{"formula": "Ba₄PdSeI₂", "sg": "#10", "case": "neutral vacant Pd site, calculated in a cell of 32 atoms", "xc": "DFT (r2SCAN)", "density of states within about 0.4 eV of the Fermi level [states/eV per atom]": 0.720}
{"formula": "ScNi₂Si", "sg": "#194", "case": "neutral vacant Ni site, calculated in a cell of 32 atoms", "xc": "DFT (PBEsol)", "density of states within about 0.4 eV of the Fermi level [states/eV per atom]": 0.550}
{"formula": "L12 Pt₃Ag", "sg": "#221", "case": "Si substituting for Ag, 1 of 8 replaced", "xc": "OFR2", "density of states within about 0.4 eV of the Fermi level [states/eV per atom]": 0.834}
{"formula": "MgZn₂S₂Te (010)", "sg": "#44", "case": "d_slab = 10.2 Å", "xc": "DFT (PBEsol)", "electron affinity [eV]": 3.8}
{"formula": "NaSmTe₂ (112̄0)", "sg": "#166", "case": "d_slab = 4.5 Å", "xc": "DFT (r2SCAN)", "electron affinity [eV]": 5.1}
{"formula": "IrBiSb", "sg": "P-1", "case": "neutral Bi-on-Sb antisite, 36-atom cell, from the pure elements", "xc": "DFT (LDA)", "remark": "doubtful: it includes the strain energy of another functional's geometry", "defect formation energy [eV]": 0.6}
{"formula": "NiBi4", "sg": "P4/nbm", "case": "(100) surface, 6.5 Å film", "xc": "DFT (PBEsol)", "mean distance to the nearest neighbour [Å]": 2.644, "distance between the film's outermost nuclei [Å]": 5.407, "shortest distance between two atoms [Å]": 2.613}
{"formula": "InSiTe₃", "sg": "#162", "xc": "PET-OMat-S+D3(BJ) (machine-learned potential)", "volume [Å³ per atom]": 31}
{"formula": "Cr₃Co (001)", "sg": "#63", "case": "d_slab = 8.0 Å", "xc": "optB88-vdW", "remark": "doubtful", "density of states within about 0.2 eV of the Fermi level [states/eV per atom]": 1.254, "spin polarisation near the Fermi level [%]": 31.59, "largest spin moment on one atom [μB]": 1.542}
{"formula": "cobalt metal (0001)", "sg": "#191", "case": "d_slab = 3.2 Å", "xc": "PBEsol+SOC", "density of states within about 0.2 eV of the Fermi level [states/eV per atom]": 1.740, "largest spin moment on one atom [μB]": 1.957, "largest orbital moment on one atom, in size [μB]": 0.116}
{"formula": "ordered Sc₀.₁₂₅In₀.₇₅Ga₀.₁₂₅N", "sg": "#12", "xc": "M05-2X", "calculated widest gap near the Fermi level [eV]": 4.849, "calculated gap between filled and empty levels [eV]": 4.849}
{"formula": "PdAgO₃", "sg": "#65", "case": "S substituting for O (3-fold site), 1 of 18 replaced", "xc": "DFT (r2SCAN)", "density of states within about 0.4 eV of the Fermi level [states/eV per atom]": 0.365}
{"formula": "Ni₁₂P₅", "sg": "#2", "case": "neutral Ni antisite on the P site (10-fold site), phosphorus-rich, 34 atoms/cell", "xc": "SevenNet-l3i5 (machine-learned potential)", "defect formation energy [eV]": 2.5}
{"formula": "Cd4HgS3Se2", "sg": "Imm2", "case": "(010) surface, 10.5 Å film", "xc": "TM", "ionization potential [eV]": 5.8}
{"formula": "KPbF₂Br (100)", "sg": "#63", "case": "d_slab = 5.9 Å", "xc": "DFT (PBEsol)", "calculated band gap [eV]": 3.8}
{"formula": "Cs₂SnCl₄Br₂", "sg": "#139", "case": "neutral interstitial Cl, calculated in a cell of 36 atoms", "xc": "hybrid DFT (HSE06)", "calculated widest gap near the Fermi level [eV]": 1.991, "calculated gap between filled and empty levels [eV]": 1.991, "net spin moment of the cell [μB]": 1, "largest spin moment on one atom [μB]": 0.541}